First-principles data

Calculations on Ta3AsSe3 (space group P63/m) with r2SCAN yield an electric field gradient (EFG) V$_{zz}$ at tantalum nuclei of -3.19 ×10²¹ V/m², a (V$_{xx}$ − V$_{yy}$)/V$_{zz}$ at the Ta site of 0.84, an abs(C$_{Q}$) for Ta of 244 MHz, a highest zero-field quadrupole resonance frequency of the Ta nuclei of 48.4 MHz, an electric field gradient (EFG) V$_{zz}$ at arsenic nuclei of -0.45 ×10²¹ V/m² and a (V$_{xx}$ − V$_{yy}$)/V$_{zz}$ at the As site of 0.00.
With r2SCAN+rVV10, we obtain for CH$_{5}$MnO$_{4}$P (space group Pnma) an electric field gradient (EFG) V$_{zz}$ at manganese nuclei of 1.47 ×10²¹ V/m², a (V$_{xx}$ − V$_{yy}$)/V$_{zz}$ at the Mn site of 0.93, an abs(C$_{Q}$) for Mn of 11.7 MHz, a highest zero-field quadrupole resonance frequency of the Mn nuclei of 3.13 MHz, an electric field gradient (EFG) V$_{zz}$ at carbon nuclei of -0.068 ×10²¹ V/m² and a (V$_{xx}$ − V$_{yy}$)/V$_{zz}$ at the C site of 0.86.
Calculations on ZrS2Cl2 (space group C2/m) with r2SCAN+rVV10 yield an electric field gradient (EFG) V$_{zz}$ at zirconium nuclei of 1.87 ×10²¹ V/m², a (V$_{xx}$ − V$_{yy}$)/V$_{zz}$ at the Zr site of 0.92, an abs(C$_{Q}$) for Zr of 7.96 MHz, a highest zero-field quadrupole resonance frequency of the Zr nuclei of 2.13 MHz, an electric field gradient (EFG) V$_{zz}$ at chlorine nuclei of 7.13 ×10²¹ V/m² and a (V$_{xx}$ − V$_{yy}$)/V$_{zz}$ at the Cl site of 0.98.
Calculations on LaSiF (space group Cmcm) with r2SCAN yield an electric field gradient (EFG) V$_{zz}$ at lanthanum nuclei of -2.03 ×10²¹ V/m², a (V$_{xx}$ − V$_{yy}$)/V$_{zz}$ at the La site of 0.09, an abs(C$_{Q}$) for La of 10.1 MHz, a highest zero-field quadrupole resonance frequency of the La nuclei of 2.17 MHz, an electric field gradient (EFG) V$_{zz}$ at silicon nuclei of 2.10 ×10²¹ V/m² and a (V$_{xx}$ − V$_{yy}$)/V$_{zz}$ at the Si site of 0.42.
Calculations on Mn$_{3}$Se$_{2}$S$_{2}$ (space group P$\bar{1}$) with r2SCAN yield an electric field gradient (EFG) V$_{zz}$ at selenium nuclei of -11.1 ×10²¹ V/m², a (V$_{xx}$ − V$_{yy}$)/V$_{zz}$ at the Se site of 0.68, an electric field gradient (EFG) V$_{zz}$ at sulfur nuclei of -2.27 ×10²¹ V/m², a (V$_{xx}$ − V$_{yy}$)/V$_{zz}$ at the S site of 0.70, an abs(C$_{Q}$) for S of 3.82 MHz and a highest zero-field quadrupole resonance frequency of the S nuclei of 2.06 MHz.
With r2SCAN, we obtain for Cs$_{3}$Mo$_{2}$O$_{7}$Br (space group P6$_{3}$/mmc) an electric field gradient (EFG) V$_{zz}$ at molybdenum nuclei of -0.36 ×10²¹ V/m², a (V$_{xx}$ − V$_{yy}$)/V$_{zz}$ at the Mo site of 0.00, an abs(C$_{Q}$) for Mo of 0.192 MHz, a highest zero-field quadrupole resonance frequency of the Mo nuclei of 0.058 MHz, an electric field gradient (EFG) V$_{zz}$ at bromine nuclei of -1.35 ×10²¹ V/m² and a (V$_{xx}$ − V$_{yy}$)/V$_{zz}$ at the Br site of 0.00.
Calculations on HfZr3C2Te2 (space group P3m1) with r2SCAN yield an electric field gradient (EFG) V$_{zz}$ at hafnium nuclei of 8.05 ×10²¹ V/m², a (V$_{xx}$ − V$_{yy}$)/V$_{zz}$ at the Hf site of 0.00, an abs(C$_{Q}$) for Hf of 656 MHz and a highest zero-field quadrupole resonance frequency of the Hf nuclei of 141 MHz.
With r2SCAN, we obtain for the lanthanum palladium gold germanide La$_{2}$Pd$_{4}$AuGe$_{3}$ (space group P$\bar{4}$m2) an electric field gradient (EFG) V$_{zz}$ at lanthanum nuclei of -2.60 ×10²¹ V/m², a (V$_{xx}$ − V$_{yy}$)/V$_{zz}$ at the La site of 0.36, an abs(C$_{Q}$) for La of 12.9 MHz and a highest zero-field quadrupole resonance frequency of the La nuclei of 2.73 MHz.
With r2SCAN+U+rVV10, we obtain for the cesium calcium manganese bromide Cs$_{2}$CaMnBr$_{6}$ (space group P$\bar{3}$m1) an electric field gradient (EFG) V$_{zz}$ at cesium nuclei of 2.97 ×10²¹ V/m², a (V$_{xx}$ − V$_{yy}$)/V$_{zz}$ at the Cs site of 0.00, an abs(C$_{Q}$) for Cs of 0.246 MHz, a highest zero-field quadrupole resonance frequency of the Cs nuclei of 0.053 MHz, an electric field gradient (EFG) V$_{zz}$ at calcium nuclei of -0.93 ×10²¹ V/m² and a (V$_{xx}$ − V$_{yy}$)/V$_{zz}$ at the Ca site of 0.00.
Calculations on Zr$_{6}$PTe$_{2}$ (space group P$\bar{6}$2m) with r2SCAN yield an electric field gradient (EFG) V$_{zz}$ at phosphorus nuclei of -2.63 ×10²¹ V/m², a (V$_{xx}$ − V$_{yy}$)/V$_{zz}$ at the P site of 0.00, an electric field gradient (EFG) V$_{zz}$ at tellurium nuclei of -4.47 ×10²¹ V/m² and a (V$_{xx}$ − V$_{yy}$)/V$_{zz}$ at the Te site of 0.00.
Calculations on the Sr-Pt-Ag compound Sr$_{3}$Pt$_{7}$Ag$_{2}$ (space group R$\bar{3}$m) with r2SCAN yield an electric field gradient (EFG) V$_{zz}$ at silver nuclei of -13.7 ×10²¹ V/m² and a (V$_{xx}$ − V$_{yy}$)/V$_{zz}$ at the Ag site of 0.00.
Calculations on SrCu4P2 (space group P42/mnm) with r2SCAN yield an electric field gradient (EFG) V$_{zz}$ at strontium nuclei of -3.91 ×10²¹ V/m², a (V$_{xx}$ − V$_{yy}$)/V$_{zz}$ at the Sr site of 0.34, an abs(C$_{Q}$) for Sr of 28.8 MHz, a highest zero-field quadrupole resonance frequency of the Sr nuclei of 4.76 MHz, an electric field gradient (EFG) V$_{zz}$ at copper nuclei of 1.45 ×10²¹ V/m² and a (V$_{xx}$ − V$_{yy}$)/V$_{zz}$ at the Cu site of 0.20.
Calculations on the nickel scandium indium telluride NiScInTe$_{3}$ (space group Cmcm) with r2SCAN+rVV10 yield an electric field gradient (EFG) V$_{zz}$ at nickel nuclei of 3.49 ×10²¹ V/m², a (V$_{xx}$ − V$_{yy}$)/V$_{zz}$ at the Ni site of 0.31, an abs(C$_{Q}$) for Ni of 13.7 MHz, a highest zero-field quadrupole resonance frequency of the Ni nuclei of 6.95 MHz, an electric field gradient (EFG) V$_{zz}$ at scandium nuclei of -1.01 ×10²¹ V/m² and a (V$_{xx}$ − V$_{yy}$)/V$_{zz}$ at the Sc site of 0.07.
With r2SCAN, we obtain for Mg2Au4ZnAl (space group R-3m) an electric field gradient (EFG) V$_{zz}$ at magnesium nuclei of 0.02 ×10²¹ V/m², an electric field gradient (EFG) V$_{zz}$ at zinc nuclei of 0.23 ×10²¹ V/m², a (V$_{xx}$ − V$_{yy}$)/V$_{zz}$ at the Zn site of 0.00, an abs(C$_{Q}$) for Zn of 0.666 MHz, a highest zero-field quadrupole resonance frequency of the Zn nuclei of 0.200 MHz and an electric field gradient (EFG) V$_{zz}$ at aluminum nuclei of -0.17 ×10²¹ V/m².
With r2SCAN+rVV10, we obtain for Ba$_{4}$RhAsI$_{2}$ (space group P2/m) an electric field gradient (EFG) V$_{zz}$ at rhodium nuclei of -1.47 ×10²¹ V/m², a (V$_{xx}$ − V$_{yy}$)/V$_{zz}$ at the Rh site of 0.24, an electric field gradient (EFG) V$_{zz}$ at arsenic nuclei of 4.21 ×10²¹ V/m², a (V$_{xx}$ − V$_{yy}$)/V$_{zz}$ at the As site of 0.02, an abs(C$_{Q}$) for As of 31.6 MHz and a highest zero-field quadrupole resonance frequency of the As nuclei of 15.8 MHz.
With r2SCAN, we obtain for the Sr-Pt-Zn compound SrPt$_{2}$Zn$_{9}$ (space group I4$_{1}$/amd) an electric field gradient (EFG) V$_{zz}$ at strontium nuclei of 0.26 ×10²¹ V/m², a (V$_{xx}$ − V$_{yy}$)/V$_{zz}$ at the Sr site of 0.00, an abs(C$_{Q}$) for Sr of 1.91 MHz and a highest zero-field quadrupole resonance frequency of the Sr nuclei of 0.318 MHz.